Task: estimate the rMGGAC result for MgLaIrGe2 (space group I-4m2).
Answer: density of states N(E) averaged over approximately E_F ± 0.2 eV 0.399 states/eV per atom

Q: What does DFT (LDA) give for WMg6 (space group Fm-3m)?
A: The density of states N(E) averaged over approximately E_F ± 0.2 eV is 1.015 states/eV per atom, the modulus of rigidity (Hill average) is 28.57 GPa, the modulus of elasticity (Hill average) is 74.11 GPa, the stiffness matrix element C11 is 82.63 GPa, the stiffness matrix element C12 is 50.00 GPa and the stiffness matrix element C44 is 41.57 GPa.

Q: What does DFT-HSE06 give for Nb3Mo3Ni2 (space group P4mm)?
A: The density of states N(E) averaged over approximately E_F ± 0.2 eV is 0.662 states/eV per atom, the modulus of rigidity (Hill average) is 71.93 GPa, the modulus of elasticity (Hill average) is 194.3 GPa, the stiffness matrix element C11 is 315.9 GPa, the stiffness matrix element C12 is 152.2 GPa and the stiffness matrix element C13 is 179.5 GPa.

Q: What does DFT-PBEsol give for ZrTa3C4 (space group C2/m) (uniaxial strain ε = -1.6% along [100])?
A: The density of states N(E) averaged over approximately E_F ± 0.2 eV is 0.295 states/eV per atom, the ΔE vs. the undeformed cell is 4.151 meV per atom and the uniaxial tensile stress (negative in compression) is -7.331 GPa.